Relaxed structures from a DFT study of As on Si's site next to interstitial N in SiC (P63mc); 4H polytype

They can include metastable forms, forms that only their symmetry keeps from distorting, and reference structures, such as a clean host or a free molecule. Many lattices were held, and may come from another functional. Learned potentials proposed many of the starting structures, and made any amorphous part.

A supercell with the defect (1 As, 48 C, 1 N and 47 Si atoms, charge +1, net moment 1 μB), relaxed in r2SCAN:
97
Lattice="9.2337 5.3311 0 -9.2337 5.3311 0 0 5.3311 10.0772" pbc="T T T"
Si -4.595 2.694 0.004
Si -6.165 5.309 0.007
Si 3.058 5.301 0.013
Si -4.681 7.931 0.015
Si 1.586 7.949 0.01
Si -1.513 7.95 0.01
As 6.033 5.155 0.116
Si 0.135 10.477 0.12
C -1.538 2.632 1.809
C 1.534 2.656 1.886
C -6.154 5.313 1.899
C -3.079 5.33 1.883
C 0.002 5.329 1.883
C 3.077 5.313 1.9
C -4.633 7.977 1.902
C -1.538 7.988 1.893
C 1.557 7.976 1.901
C 4.622 7.989 1.887
C 6.108 5.28 2.011
C 0.051 10.612 1.967
Si 0.008 1.76 2.503
Si -4.612 4.439 2.522
Si -1.537 4.434 2.497
Si 1.531 4.432 2.523
Si -6.168 7.087 2.532
Si -3.084 7.098 2.524
Si 0.013 7.098 2.524
Si 3.086 7.09 2.532
Si 6.154 7.117 2.516
Si -1.514 9.751 2.547
Si 4.564 4.396 2.591
Si 1.577 9.738 2.575
C -1.538 4.436 4.392
C 1.538 4.443 4.412
C -6.161 7.101 4.422
C -3.079 7.113 4.409
C 0.002 7.112 4.408
C 3.083 7.101 4.422
C 6.159 7.116 4.403
C -1.539 9.807 4.399
C 4.618 9.774 4.413
C -0.001 12.447 4.399
C -4.633 9.762 4.456
C 1.554 9.762 4.451
Si -3.078 5.329 5.018
Si 0 5.33 5.022
Si -7.698 8.001 5.037
Si -1.538 8.042 4.976
Si 4.616 8 5.035
Si 7.699 8 5.032
Si -3.084 10.676 5.036
Si 0.008 10.678 5.033
Si 3.066 5.332 5.059
Si -4.623 7.987 5.052
Si 1.543 7.988 5.053
Si 3.084 10.66 5.053
C -1.54 8.116 6.809
C -0.021 5.346 6.919
C -4.617 8.001 6.938
C 1.535 7.998 6.94
C 4.613 8.01 6.922
C -6.174 10.672 6.942
C -3.09 10.698 6.917
C 0.009 10.699 6.916
C 3.089 10.671 6.939
C 6.172 10.677 6.924
C -1.538 13.339 6.927
C 1.538 13.345 6.923
Si -1.536 6.359 7.356
Si -3.087 8.929 7.526
Si 0.007 8.929 7.526
Si 6.157 8.887 7.534
Si -1.54 11.565 7.549
Si 4.633 11.557 7.543
Si 1.511 6.223 7.571
Si -6.161 8.893 7.559
Si 3.074 8.891 7.558
Si -4.635 11.566 7.553
Si 1.549 11.571 7.552
Si -0.003 14.226 7.562
N -1.538 6.833 8.986
C -3.115 8.979 9.43
C 0.04 8.978 9.429
C -4.658 11.538 9.449
C -1.541 11.547 9.446
C 1.575 11.546 9.449
C 1.505 6.196 9.472
C 6.108 8.742 9.45
C -6.148 8.87 9.455
C 3.068 8.869 9.456
C 4.612 11.551 9.456
C 0.05 14.113 9.461
C 7.728 11.053 9.756
Si -1.536 8.224 9.997
Si 1.513 7.992 10.076
Si -3.105 10.708 10.073
Si 0.028 10.705 10.072

A supercell with the defect (1 As, 48 C, 1 N and 47 Si atoms, charge +1, net moment 1 μB), relaxed in HSE06:
97
Lattice="9.2337 5.3311 0 -9.2337 5.3311 0 0 5.3311 10.0772" pbc="T T T"
Si -4.596 2.693 0.003
Si -6.166 5.309 0.006
Si 3.059 5.301 0.012
Si -4.681 7.931 0.015
Si 1.585 7.949 0.01
Si -1.514 7.951 0.009
As 6.032 5.155 0.115
Si 0.135 10.477 0.12
C -1.538 2.632 1.809
C 1.535 2.656 1.886
C -6.155 5.313 1.899
C -3.079 5.329 1.883
C 0.002 5.329 1.883
C 3.078 5.313 1.9
C -4.633 7.977 1.902
C -1.538 7.988 1.894
C 1.556 7.976 1.901
C 4.621 7.989 1.887
C 6.108 5.28 2.008
C 0.051 10.612 1.967
Si 0.008 1.76 2.503
Si -4.612 4.439 2.522
Si -1.537 4.434 2.497
Si 1.531 4.432 2.522
Si -6.168 7.087 2.532
Si -3.084 7.098 2.524
Si 0.012 7.098 2.524
Si 3.086 7.09 2.532
Si 6.154 7.116 2.516
Si -1.514 9.751 2.546
Si 4.564 4.396 2.591
Si 1.577 9.738 2.576
C -1.538 4.436 4.392
C 1.538 4.443 4.412
C -6.161 7.101 4.422
C -3.079 7.112 4.41
C 0.002 7.112 4.409
C 3.083 7.101 4.422
C 6.159 7.116 4.403
C -1.539 9.807 4.398
C 4.618 9.774 4.413
C -0.001 12.447 4.399
C -4.633 9.762 4.456
C 1.554 9.761 4.452
Si -3.077 5.329 5.018
Si 0 5.33 5.022
Si -7.698 8.001 5.037
Si -1.538 8.042 4.975
Si 4.616 8 5.035
Si 7.699 7.999 5.033
Si -3.084 10.675 5.035
Si 0.008 10.677 5.033
Si 3.065 5.331 5.059
Si -4.622 7.986 5.052
Si 1.543 7.987 5.053
Si 3.084 10.66 5.053
C -1.54 8.116 6.809
C -0.02 5.346 6.919
C -4.617 8.001 6.939
C 1.535 7.997 6.94
C 4.613 8.011 6.922
C -6.174 10.672 6.942
C -3.09 10.698 6.917
C 0.009 10.699 6.916
C 3.089 10.671 6.939
C 6.172 10.677 6.924
C -1.538 13.339 6.927
C 1.537 13.345 6.923
Si -1.536 6.359 7.356
Si -3.087 8.928 7.527
Si 0.007 8.928 7.527
Si 6.157 8.887 7.535
Si -1.54 11.565 7.549
Si 4.633 11.557 7.543
Si 1.512 6.223 7.571
Si -6.161 8.893 7.559
Si 3.074 8.891 7.558
Si -4.635 11.566 7.553
Si 1.549 11.571 7.552
Si -0.003 14.227 7.562
N -1.54 6.832 8.987
C -3.116 8.98 9.43
C 0.041 8.978 9.429
C -4.658 11.538 9.449
C -1.541 11.547 9.446
C 1.576 11.546 9.449
C 1.505 6.197 9.472
C 6.108 8.745 9.452
C -6.148 8.87 9.455
C 3.069 8.869 9.456
C 4.615 11.549 9.458
C 0.05 14.113 9.461
C 7.726 11.054 9.754
Si -1.536 8.225 9.996
Si 1.514 7.992 10.075
Si -3.105 10.709 10.073
Si 0.028 10.706 10.071

A supercell with the defect (1 As, 48 C, 1 N and 47 Si atoms, charge +1, net moment 1 μB), relaxed in PBEsol:
97
Lattice="9.2337 5.3311 0 -9.2337 5.3311 0 0 5.3311 10.0772" pbc="T T T"
Si -4.596 2.693 0.003
Si -6.167 5.308 0.006
Si 3.061 5.3 0.012
Si -4.683 7.929 0.016
Si 1.588 7.949 0.012
Si -1.514 7.951 0.009
As 6.031 5.154 0.112
Si 0.14 10.476 0.119
C -1.538 2.632 1.811
C 1.535 2.657 1.885
C -6.155 5.313 1.898
C -3.079 5.329 1.884
C 0.001 5.329 1.883
C 3.078 5.314 1.899
C -4.633 7.977 1.903
C -1.538 7.988 1.894
C 1.556 7.976 1.902
C 4.621 7.989 1.887
C 6.109 5.281 2.013
C 0.051 10.613 1.969
Si 0.008 1.76 2.504
Si -4.612 4.439 2.522
Si -1.537 4.433 2.498
Si 1.531 4.432 2.522
Si -6.168 7.087 2.532
Si -3.084 7.098 2.524
Si 0.012 7.098 2.524
Si 3.086 7.09 2.533
Si 6.155 7.116 2.517
Si -1.514 9.752 2.544
Si 4.563 4.396 2.593
Si 1.578 9.736 2.577
C -1.538 4.435 4.392
C 1.539 4.443 4.411
C -6.161 7.101 4.423
C -3.079 7.112 4.41
C 0.002 7.112 4.409
C 3.083 7.101 4.423
C 6.159 7.116 4.403
C -1.539 9.81 4.398
C 4.618 9.774 4.412
C -0.001 12.447 4.399
C -4.633 9.762 4.459
C 1.554 9.761 4.453
Si -3.078 5.328 5.018
Si 0 5.329 5.021
Si -7.698 8 5.037
Si -1.538 8.042 4.972
Si 4.616 8 5.036
Si 7.699 7.999 5.034
Si -3.084 10.676 5.036
Si 0.009 10.678 5.034
Si 3.065 5.332 5.06
Si -4.623 7.985 5.053
Si 1.543 7.987 5.055
Si 3.084 10.66 5.054
C -1.541 8.119 6.808
C -0.02 5.344 6.918
C -4.618 8.001 6.94
C 1.535 7.997 6.941
C 4.613 8.01 6.922
C -6.175 10.673 6.943
C -3.091 10.698 6.918
C 0.009 10.699 6.917
C 3.088 10.671 6.939
C 6.171 10.675 6.924
C -1.538 13.338 6.927
C 1.537 13.345 6.923
Si -1.537 6.355 7.346
Si -3.087 8.927 7.528
Si 0.007 8.927 7.527
Si 6.158 8.886 7.536
Si -1.54 11.564 7.549
Si 4.632 11.558 7.543
Si 1.511 6.223 7.571
Si -6.162 8.894 7.559
Si 3.074 8.891 7.558
Si -4.636 11.567 7.553
Si 1.549 11.572 7.552
Si -0.004 14.227 7.562
N -1.538 6.839 8.984
C 6.108 8.736 9.448
C -3.118 8.981 9.431
C 0.045 8.98 9.429
C -4.661 11.537 9.448
C -1.541 11.545 9.446
C 1.578 11.546 9.447
C 1.505 6.198 9.471
C -6.148 8.87 9.454
C 3.069 8.869 9.455
C 4.611 11.553 9.455
C 0.05 14.11 9.459
C 7.731 11.054 9.742
Si -1.535 8.235 10.006
Si 1.515 7.992 10.075
Si -3.106 10.712 10.074
Si 0.029 10.709 10.073

A supercell with the defect (1 As, 48 C, 1 N and 47 Si atoms, charge +1, net moment 1 μB), relaxed in RPBE:
97
Lattice="9.2337 5.3311 0 -9.2337 5.3311 0 0 5.3311 10.0772" pbc="T T T"
Si -4.597 2.694 0.003
Si -6.167 5.308 0.006
Si 3.059 5.301 0.012
Si -4.683 7.929 0.015
Si 1.588 7.949 0.011
Si -1.513 7.95 0.009
As 6.028 5.153 0.115
Si 0.143 10.475 0.121
C -1.537 2.632 1.812
C 1.535 2.657 1.886
C -6.155 5.313 1.898
C -3.079 5.329 1.884
C 0.002 5.329 1.883
C 3.078 5.314 1.899
C -4.633 7.977 1.902
C -1.538 7.988 1.894
C 1.557 7.976 1.902
C 4.621 7.989 1.887
C 6.109 5.282 2.021
C 0.052 10.614 1.971
Si 0.008 1.761 2.505
Si -4.612 4.439 2.522
Si -1.537 4.433 2.498
Si 1.531 4.432 2.522
Si -6.168 7.087 2.532
Si -3.084 7.098 2.524
Si 0.012 7.098 2.524
Si 3.086 7.09 2.533
Si 6.155 7.118 2.518
Si -1.513 9.752 2.546
Si 4.563 4.395 2.594
Si 1.579 9.736 2.577
C -1.539 4.436 4.392
C 1.539 4.443 4.411
C -6.161 7.101 4.422
C -3.079 7.112 4.409
C 0.002 7.112 4.408
C 3.083 7.101 4.422
C 6.159 7.117 4.404
C -1.539 9.81 4.399
C 4.618 9.774 4.412
C -0.001 12.448 4.399
C -4.633 9.762 4.459
C 1.554 9.761 4.453
Si -3.078 5.328 5.018
Si 0 5.329 5.02
Si -7.697 8.001 5.037
Si -1.538 8.042 4.971
Si 4.615 8 5.035
Si 7.699 7.999 5.034
Si -3.085 10.676 5.036
Si 0.009 10.678 5.033
Si 3.065 5.332 5.06
Si -4.623 7.985 5.053
Si 1.543 7.987 5.054
Si 3.084 10.66 5.054
C -1.541 8.12 6.807
C -0.02 5.343 6.917
C -4.618 8.001 6.939
C 1.535 7.997 6.941
C 4.612 8.01 6.921
C -6.175 10.673 6.943
C -3.091 10.699 6.918
C 0.009 10.699 6.917
C 3.088 10.671 6.939
C 6.17 10.674 6.924
C -1.537 13.338 6.927
C 1.537 13.345 6.923
Si -1.536 6.355 7.345
Si -3.087 8.927 7.528
Si 0.007 8.928 7.527
Si 6.157 8.886 7.534
Si -1.54 11.564 7.549
Si 4.631 11.558 7.542
Si 1.511 6.223 7.572
Si -6.161 8.894 7.559
Si 3.074 8.891 7.557
Si -4.636 11.567 7.553
Si 1.549 11.572 7.552
Si -0.004 14.227 7.562
N -1.536 6.838 8.983
C 6.109 8.732 9.445
C -3.119 8.98 9.43
C 0.045 8.979 9.429
C -4.661 11.536 9.447
C -1.541 11.545 9.446
C 1.576 11.546 9.447
C 1.506 6.198 9.471
C -6.149 8.871 9.454
C 3.069 8.869 9.454
C 4.606 11.556 9.453
C 0.051 14.11 9.458
C 7.734 11.052 9.75
Si -1.535 8.234 10.006
Si 1.515 7.992 10.075
Si -3.106 10.711 10.074
Si 0.029 10.709 10.072
